| formula | case | functional | remark | quadrupole coupling C_Q of ⁷¹Ga [MHz] | field-gradient asymmetry η |
|---|---|---|---|---|---|
| a-In-Ga-O (cation ratio In:Ga = 2:1) | Ga atom (bonded to 4 O; 3.77 Å from the defect) at interstitial H (charge +1; as a hydroxyl; nearest metals In at 2.6 Å, In at 2.8 Å, In at 2.8 Å, Ga at 3.3 Å and In at 3.6 Å) | r²SCAN | such values missed their lab check; a learned potential made the glass | -18.4 | 0.36 |
| Ga₂O₃ (amorphous) | Ga atom (bonded to 4 O; 3.16 Å from the defect) at an O vacancy holding one H (charge +1; as H on metal; the missing O was bonded to 3 Ga; nearest metals Ga at 1.9 Å, Ga at 1.9 Å, Ga at 2.2 Å, Ga at 3.2 Å and Ga at 3.4 Å) | r²SCAN | such values missed their lab check; a learned potential made the glass | 26.2 | 0.10 |